{"compound": "PbZn4S5", "space_group": "I-4m2, tetragonal", "method": "PET-OMat-S (machine-learned potential)", "remark": "without LO-TO splitting", "highest optical phonon frequency at Γ [1/cm]": 308}
{"compound": "RbNaAg2Te2", "space_group": "P-3m1, trigonal", "method": "PET-MAD-S 1.6 (machine-learned potential)", "remark": "without LO-TO splitting", "highest optical phonon frequency at Γ [1/cm]": 154}
{"compound": "C22H12N2O2S", "space_group": "P-1, triclinic", "system": "under an applied pressure of 4 GPa", "method": "PET-OMat-S+D3(BJ) (machine-learned potential)", "remark": "without LO-TO splitting", "highest optical phonon frequency at Γ [1/cm]": 3220}
{"compound": "CaRuFeGe2", "space_group": "I-4m2", "method": "PET-OMat-S (machine-learned potential)", "remark": "without LO-TO splitting", "highest optical phonon frequency at Γ [1/cm]": 275}
{"compound": "SrLiZnAs2", "space_group": "I-4m2, tetragonal", "method": "PET-MAD-S 1.6 (machine-learned potential)", "remark": "without LO-TO splitting", "highest optical phonon frequency at Γ [1/cm]": 380}
{"compound": "Cu4FeAl5", "space_group": "P4/mmm, tetragonal", "method": "MACE-MPA-0 (machine-learned potential)", "remark": "without LO-TO splitting", "highest optical phonon frequency at Γ [1/cm]": 347}
{"compound": "C18H10Cl2O2S2", "space_group": "P-1, triclinic", "system": "-2.4% uniaxial deformation along [100]", "method": "rVV10", "remark": "without LO-TO splitting", "highest optical phonon frequency at Γ [1/cm]": 3132}
{"compound": "Pd3Ni7", "space_group": "C2/m", "method": "EAM (force field)", "remark": "without LO-TO splitting", "highest optical phonon frequency at Γ [1/cm]": 274}
{"compound": "CuNb2O6", "space_group": "C2/m, monoclinic", "method": "PBEsol", "remark": "not the ground state; without LO-TO splitting", "highest optical phonon frequency at Γ [1/cm]": 840}
{"compound": "NaLaRu2O6", "space_group": "P4/mmm, tetragonal", "method": "SevenNet-l3i5 (machine-learned potential)", "remark": "without LO-TO splitting", "highest optical phonon frequency at Γ [1/cm]": 638}
{"compound": "CdPb2Br6", "space_group": "R-3m, rhombohedral", "method": "rVV10", "remark": "without LO-TO splitting", "highest optical phonon frequency at Γ [1/cm]": 154}
{"compound": "Nb4ZnC2As", "space_group": "P-6m2, hexagonal", "method": "MACE-MPA-0 (machine-learned potential)", "remark": "without LO-TO splitting", "highest optical phonon frequency at Γ [1/cm]": 493}
{"compound": "TaV2Ni6Cd3", "space_group": "Cmmm", "method": "PET-OMat-S (machine-learned potential)", "remark": "without LO-TO splitting", "highest optical phonon frequency at Γ [1/cm]": 257}
{"compound": "Pd4Ag2MgZn", "space_group": "P4/mmm, tetragonal", "method": "HSE06", "remark": "without LO-TO splitting", "highest optical phonon frequency at Γ [1/cm]": 292}
{"compound": "NbW2AlC2", "space_group": "P63/mmc", "method": "SevenNet-l3i5 (machine-learned potential)", "remark": "without LO-TO splitting", "highest optical phonon frequency at Γ [1/cm]": 567}
{"compound": "Cu2HgSiSTe3", "space_group": "Cm, monoclinic", "method": "SevenNet-0 (machine-learned potential)", "remark": "without LO-TO splitting", "highest optical phonon frequency at Γ [1/cm]": 469}
{"compound": "Nb7Mo", "space_group": "I4/mmm, tetragonal", "method": "r2SCAN", "remark": "without LO-TO splitting", "highest optical phonon frequency at Γ [1/cm]": 228}
{"compound": "Gd3Si2", "space_group": "P4/mbm, tetragonal", "method": "PET-OMat-S (machine-learned potential)", "remark": "without LO-TO splitting", "highest optical phonon frequency at Γ [1/cm]": 327}
{"compound": "ScBi3Sb2Se9", "space_group": "P3m1, trigonal", "method": "MACE-MPA-0+D3(BJ) (machine-learned potential)", "remark": "without LO-TO splitting", "highest optical phonon frequency at Γ [1/cm]": 251}
{"compound": "In2CN2O2", "space_group": "P-3m1, trigonal", "method": "r2SCAN", "remark": "without LO-TO splitting", "highest optical phonon frequency at Γ [1/cm]": 2169}
{"compound": "C9H6FeO8", "space_group": "P-1, triclinic", "system": "under an applied pressure of 1.5 GPa", "method": "PET-MAD-S 1.6+D3(BJ) (machine-learned potential)", "remark": "without LO-TO splitting", "highest optical phonon frequency at Γ [1/cm]": 3201}
{"compound": "FePdNi", "space_group": "Ama2", "method": "EAM (force field)", "remark": "doubtful: it relaxed to a cell whose proportions differ from the given one's by over 8%; without LO-TO splitting", "highest optical phonon frequency at Γ [1/cm]": 287}
{"compound": "Sc4P2Se3", "space_group": "C2/m, monoclinic", "method": "SevenNet-0 (machine-learned potential)", "remark": "without LO-TO splitting", "highest optical phonon frequency at Γ [1/cm]": 345}
{"compound": "Fe2CuPdTe8", "space_group": "C2/m", "method": "MACE-MPA-0 (machine-learned potential)", "remark": "without LO-TO splitting", "highest optical phonon frequency at Γ [1/cm]": 190}
{"compound": "LaYCN2O2", "space_group": "P3m1", "method": "SevenNet-0 (machine-learned potential)", "remark": "without LO-TO splitting", "highest optical phonon frequency at Γ [1/cm]": 2124}
{"compound": "Nb2Ti3Cu4", "space_group": "P-3m1, trigonal", "method": "HSE06", "remark": "without LO-TO splitting", "highest optical phonon frequency at Γ [1/cm]": 265}
{"compound": "Na2Ba2UO2S4", "space_group": "P-1, triclinic", "system": "under biaxial strain of +4.5% in the (001) plane, other dimensions fixed", "method": "PBEsol", "remark": "without LO-TO splitting", "highest optical phonon frequency at Γ [1/cm]": 656}
{"compound": "VMnFeIn", "space_group": "F-43m, cubic", "method": "PBEsol", "remark": "doubtful; without LO-TO splitting", "highest optical phonon frequency at Γ [1/cm]": 263}
{"compound": "LaHfSbO6", "space_group": "P312, trigonal", "method": "PBEsol", "remark": "without LO-TO splitting", "highest optical phonon frequency at Γ [1/cm]": 650}
{"compound": "Mg3CuZn2CdSi2", "space_group": "Amm2, orthorhombic", "method": "PET-MAD-S 1.6 (machine-learned potential)", "remark": "without LO-TO splitting", "highest optical phonon frequency at Γ [1/cm]": 307}
{"compound": "LiNaBi2Ti4O12", "space_group": "Amm2, orthorhombic", "method": "SevenNet-0 (machine-learned potential)", "remark": "without LO-TO splitting", "highest optical phonon frequency at Γ [1/cm]": 822}
{"compound": "AlCuSSe", "space_group": "C2/m, monoclinic", "method": "PET-OMAD-S (machine-learned potential)", "remark": "without LO-TO splitting", "highest optical phonon frequency at Γ [1/cm]": 387}